First-principles data

According to MS0, a neutral tin monovacancy (4-fold site) in BaSn4Sb2 in R-3m, #166 (28 atoms per supercell, pure elements as reference) (remark: doubtful: it includes the strain energy of another functional's geometry) has a formation energy of -0.16 eV. At the r2SCAN level, a neutral phosphorus monovacancy (site 2 of 5) in Al8P7As in Amm2, #38 (32 atoms per supercell, pure elements as reference) shows a formation energy of 4.69 eV. According to r2SCAN, neutral nitrogen on the carbon site in Hf2Nb4CN5 in P3m1, #156 (48 atoms per supercell, pure elements as reference) has a formation energy of -1.64 eV. At the PBEsol level, a neutral tellurium monovacancy in Y4GaTeSe2 in P2/m, #10 (32 atoms per supercell, pure elements as reference) shows a formation energy of 3.35 eV. According to HSE06, a neutral sulfur monovacancy (next to 4 Pb and 2 Sn) in Pb3CdSn2S6 in P-1, #2 (36 atoms per supercell, pure elements as reference) (remark: doubtful: it includes the strain energy of another functional's geometry) has a formation energy of 1.83 eV. At the HSE06 level, a neutral oxygen monovacancy (site 4 of 5) in Na2UTe2O10 in C2/m, #12 (30 atoms per supercell, pure elements as reference) (remark: doubtful: it includes the strain energy of another functional's geometry) shows a formation energy of 1.68 eV. At the LDA level, the neutral zirconium self-interstitial in SrZrTeO6 in P312, #149 (27 atoms per supercell, pure elements as reference) (remark: doubtful: it includes the strain energy of another functional's geometry) shows a formation energy of -4.86 eV. According to MS-B86bl, a neutral Si interstitial in Ga3SiCN3 in Pm (32-atom cell, from the pure elements) (remark: doubtful: it includes the strain energy of another functional's geometry) has a formation energy of 8.64 eV. According to PBEsol, the neutral arsenic self-interstitial in Sr2Pd3AsP2 in Immm, #71 (32 atoms per supercell, pure elements as reference) has a formation energy of 1.89 eV. According to SevenNet-l3i5 (machine-learned potential), the neutral lanthanum self-interstitial in NaSrLaBr6 in P3, #143 (27 atoms per supercell, pure elements as reference) has a formation energy of 0.75 eV. At the PBEsol level, a neutral Al vacancy (site 3 of 3) in HfCo4Al3 in P4/mmm (32-atom cell, from the pure elements) shows a formation energy of 3.21 eV. According to HSE06, a neutral scandium monovacancy in ScNb2B6 in P-31m, #162 (54 atoms per supercell, pure elements as reference) (remark: doubtful: it includes the strain energy of another functional's geometry) has a formation energy of 3.89 eV. At the LDA level, a neutral gold monovacancy in CaAuCuGe2 in I-4m2, #119 (25 atoms per supercell, pure elements as reference) (remark: doubtful: it includes the strain energy of another functional's geometry) shows a formation energy of 1.19 eV. At the PBEsol level, a neutral In-on-Ni antisite in LiZrNiIn in F-43m (32-atom cell, from the pure elements) shows a formation energy of 2.72 eV. At the PBEsol level, a neutral nickel monovacancy in NbCoNiAl in F-43m, #216 (32 atoms per supercell, pure elements as reference) shows a formation energy of 0.78 eV. At the r2SCAN+SOC level, a neutral N vacancy (next to 3 Hf, 1 Nb and 2 Zr) in Hf2ZrNbN4 in I-4m2 (32-atom cell, from the pure elements) (remark: doubtful: it includes the strain energy of another functional's geometry) shows a formation energy of 3.03 eV. At the PET-OMat-S (machine-learned potential) level, a neutral tin monovacancy in TaFe2Sn in Fm-3m, #225 (32 atoms per supercell, pure elements as reference) (remark: not the ground state) shows a formation energy of 2.33 eV. According to vdW-DF3-opt1, the neutral hafnium self-interstitial in Hf2TaS5Te in P3m1, #156 (36 atoms per supercell, pure elements as reference) (remark: doubtful: it includes the strain energy of another functional's geometry) has a formation energy of -1.59 eV. At the PBEsol level, a neutral nitrogen monovacancy (next to 4 Al) in AlBN2 in P-4m2, #115 (32 atoms per supercell, pure elements as reference) shows a formation energy of 4.96 eV. According to PET-OMat-S (machine-learned potential), a neutral palladium monovacancy (next to 8 Pd and 4 Ti) in ScTiPd6 in P4/mmm, #123 (32 atoms per supercell, pure elements as reference) has a formation energy of 1.93 eV. At the r2SCAN level, a neutral rubidium monovacancy in RbHg2InTe4 in I222, #23 (32 atoms per supercell, pure elements as reference) (remark: doubtful: it includes the strain energy of another functional's geometry) shows a formation energy of 3.84 eV. At the PBEsol level, a neutral aluminum monovacancy (next to 10 Al and 1 Mn) in MnCoAl12 in Amm2, #38 (42 atoms per supercell, pure elements as reference) shows a formation energy of 0.48 eV. At the LDA level, a neutral sulfur monovacancy (site 2 of 3) in TaPt2S3Se3 in P3m1, #156 (36 atoms per supercell, pure elements as reference) (remark: doubtful: it includes the strain energy of another functional's geometry) shows a formation energy of 2.49 eV. According to r2SCAN, neutral indium on the tin site in Cu4In3Sn in Pmm2, #25 (32 atoms per supercell, pure elements as reference) has a formation energy of -0.15 eV.